First-principles data

Compound	Functional	Remark	Log10 of the forward rate constant in s⁻¹ (200 °C)	Log10 of the forward rate constant in s⁻¹ (300 °C)	Log10 of the forward rate constant in s⁻¹ (400 °C)	Log10 of the backward rate constant in s⁻¹ (300 °C, per site at unit coverages)	Log10 of the reaction probability per collision from the gas (300 °C)
the reaction CH3CHO* → CH3CO* + H* on Ru(10-15)	harmonic transition-state theory on r2SCAN+rVV10//rev-vdW-DF2	the same calculation in rev-vdW-DF2 missed its lab check on barriers	12.7	12.9	13.1	9.0	0.0
Al(CH3)2Br(ads) → Al(CH3)Br(ads) + CH3(ads) on Mo(321)	harmonic transition-state theory on r2SCAN+rVV10//rev-vdW-DF2	the same calculation in rev-vdW-DF2 missed its lab check on barriers; the saddle is mainly another motion than the bond's breaking; further bonds break past the saddle	12.1	12.3	12.4	6.5	0.0